DFT results

formula; symmetry; system; method; remark; result
Ni2GeSi; Pmc21; +0.75% shear strain between [001] and [010]; LDA; -; "density of states within about 0.2 eV of the Fermi energy 0.269 states/eV per atom; strain-induced change in total energy 0.297 meV/atom; τ 1.035 GPa"
B2 LuAu; Pm-3m; -3% biaxial strain in the (111) plane, other dimensions held; r2SCAN; -; "density of states within about 0.2 eV of the Fermi energy 0.437 states/eV per atom; mean carrier speed at the Fermi energy 8.008 10⁵ m/s; strain-induced change in total energy 33.67 meV/atom; average in-plane stress (tensile positive) -8.356 GPa"
Pt2Ge; P63/mmc; at 20 GPa; LDA; -; density of states within about 0.2 eV of the Fermi energy 0.603 states/eV per atom
WTaP2I2; P-6m2, hexagonal; -; PBE; -; density of states within about 0.2 eV of the Fermi energy 0.838 states/eV per atom
CoNi2Cu3; Pmmm, orthorhombic; -; PBE; -; "density of states within about 0.2 eV of the Fermi energy 0.808 states/eV per atom; near-EF spin polarization -54.71 %; maximum local spin moment 1.739 μ_B"
Ca2CeWS6; P4/mmm, tetragonal; -; r2SCAN; doubtful; "density of states within about 0.2 eV of the Fermi energy 0.342 states/eV per atom; maximum local spin moment 1.190 μ_B"
Sr2MgIrO6; Fm-3m, cubic; under biaxial strain of +1% in the (111) plane; PBE; -; "density of states within about 0.2 eV of the Fermi energy 0.695 states/eV per atom; strain-induced change in total energy 1.733 meV/atom; average in-plane stress (tensile positive) 2.377 GPa"
Ti2TaCu3; P3m1, trigonal; at p = 15 GPa; rSCAN; -; density of states within about 0.2 eV of the Fermi energy 0.884 states/eV per atom
GeBiSbSe4; R3m, rhombohedral; -; TPSS; doubtful; density of states within about 0.2 eV of the Fermi energy 0.269 states/eV per atom
Cu3Al5; Pm, monoclinic; +2% strain applied along the [100] axis; PBE; -; "density of states within about 0.2 eV of the Fermi energy 0.316 states/eV per atom; stress along the uniaxial loading direction (positive for tension) 2.316 GPa"
KInOSe; Pmm2, orthorhombic; -; PBE+D3; -; density of states within about 0.2 eV of the Fermi energy 0.134 states/eV per atom
NbCrAlC; P-6m2, hexagonal; +2.4% (11-20) biaxial strain, out-of-plane dimension fixed; optB88-vdW; -; "density of states within about 0.2 eV of the Fermi energy 0.767 states/eV per atom; strain-induced change in total energy 17.86 meV/atom; average in-plane stress (tensile positive) 8.604 GPa"
Fe4Co3Ni; Cmmm, orthorhombic; -0.75% strain applied along the [010] axis; r2SCAN; -; "density of states within about 0.2 eV of the Fermi energy 0.753 states/eV per atom; near-EF spin polarization -65.16 %; maximum local spin moment 3.055 μ_B"
Nb3C2; P6_3/mmc, hexagonal; -; PBEsol; -; density of states within about 0.2 eV of the Fermi energy 0.660 states/eV per atom
MnFeCo4Ni2; P3m1, trigonal; -; PBEsol; -; "density of states within about 0.2 eV of the Fermi energy 1.143 states/eV per atom; near-EF spin polarization -27.78 %; maximum local spin moment 2.234 μ_B"
Hg2Sb2Te5; P-3m1, trigonal; -; r2SCAN+rVV10; doubtful; density of states within about 0.2 eV of the Fermi energy 0.206 states/eV per atom
Hf4PtSi3; Pm, monoclinic; under biaxial strain of +4.5% in the (001) plane; LDA; -; density of states within about 0.2 eV of the Fermi energy 0.625 states/eV per atom
ZrW2TiSi4; Pmm2; at 16 GPa; LAK; -; density of states within about 0.2 eV of the Fermi energy 0.308 states/eV per atom
TiZrN2; P-6m2, hexagonal; fixed HfZrN2 cell; PBE; -; "density of states within about 0.2 eV of the Fermi energy 0.334 states/eV per atom; mean carrier speed at the Fermi energy 3.667 10⁵ m/s"
PdNi2; Immm; +1.5% uniaxial strain along [001], other dimensions held; WC; -; "density of states within about 0.2 eV of the Fermi energy 1.745 states/eV per atom; mean carrier speed at the Fermi energy 2.258 10⁵ m/s; near-EF spin polarization -82.78 %; maximum local spin moment 0.779 μ_B"
tungsten triselenide (WSe3); Pm-3m, cubic; -; PW91; -; density of states within about 0.2 eV of the Fermi energy 0.749 states/eV per atom
AgIn; R-3m, rhombohedral; -; optB88-vdW; -; "density of states within about 0.2 eV of the Fermi energy 0.371 states/eV per atom; mean carrier speed at the Fermi energy 11.67 10⁵ m/s; structural energy difference relative to the P4/mmm form 0.66 meV/atom"
LaHg2; P6/mmm, hexagonal; -; LDA; -; density of states within about 0.2 eV of the Fermi energy 0.673 states/eV per atom
Pb5C4Ge; P3m1, trigonal; at p = 1 GPa; r2SCAN; -; density of states within about 0.2 eV of the Fermi energy 0.220 states/eV per atom
Ta3PtSi4; Pm, monoclinic; +2% (001) biaxial strain, out-of-plane dimension fixed; PBEsol; -; "density of states within about 0.2 eV of the Fermi energy 0.524 states/eV per atom; strain-induced change in total energy 15.39 meV/atom; average in-plane stress (tensile positive) 7.692 GPa"
NiAs-type SnCu; P6_3/mmc, hexagonal; -; PBE; -; "density of states within about 0.2 eV of the Fermi energy 0.333 states/eV per atom; mean carrier speed at the Fermi energy 11.08 10⁵ m/s; free-carrier plasma energy averaged over all directions 8.084 eV; free-carrier plasma energy in the ab plane 8.371 eV; ħω_p,c 7.477 eV; bulk resistivity × MFP, directional mean 9.086 10⁻¹⁶ Ω m²"
Mn2Fe2N; Cmmm, orthorhombic; -1.5% strain applied along the [001] axis; PBEsol; -; "density of states within about 0.2 eV of the Fermi energy 1.214 states/eV per atom; near-EF spin polarization 2.76 %; maximum local spin moment 1.771 μ_B; strain-induced change in total energy 1.415 meV/atom; stress along the uniaxial loading direction (positive for tension) -3.026 GPa"
HfZrCoP; Pm, monoclinic; -; LDA; -; density of states within about 0.2 eV of the Fermi energy 0.767 states/eV per atom
Ti2Nb3CN4; Immm, orthorhombic; under biaxial strain of -1.2% in the (010) plane; PBEsol; -; "density of states within about 0.2 eV of the Fermi energy 0.418 states/eV per atom; average in-plane stress (tensile positive) -10.00 GPa"
Fe2Co3Ni3; P4mm; -; RPBE; -; "density of states within about 0.2 eV of the Fermi energy 0.749 states/eV per atom; near-EF spin polarization -58.36 %; maximum local spin moment 2.686 μ_B"
titanium monosilicide (TiSi); Cmmm, orthorhombic; under biaxial strain of +1.6% in the (010) plane; AM05; -; "density of states within about 0.2 eV of the Fermi energy 0.512 states/eV per atom; strain-induced change in total energy 3.831 meV/atom; average in-plane stress (tensile positive) 2.670 GPa"
cubic niobium nitride; -; -; PBEsol; doubtful; density of states within about 0.2 eV of the Fermi energy 0.434 states/eV per atom